With rev-vdW-DF2, we obtain for hafnium titanium vanadium selenide (HfTiVSe6) (Cm, monoclinic) (under uniaxial strain of +3% in the [010] direction) a volume of 22.4 Å³/atom. With DFT-PBEsol, we obtain for intermetallic Co3Mn2Pd2Ni (P-4m2, tetragonal) a volume of 12.1 Å³/atom.